CaIr2Zn4 (101) in I4/mmm, #139, film 8.2 angstroms in thickness
functional: DFT-PBEsol
work function Φ: 4.76 eV

Ag2Ca4Ga (0001) in R-3m, #166, film 8.3 angstroms in thickness
functional: DFT (LDA)
work function Φ: 1.82 eV

S2SeY4 (10-11) in R-3m, #166, film 13.3 angstroms in thickness
functional: DFT-HSE06
work function Φ: 3.43 eV

Al3Ge2MnY3 (10-10) in P-62m, #189, film 11.9 angstroms in thickness
functional: DFT-PBEsol
remark: not the ground state
work function Φ: 3.15 eV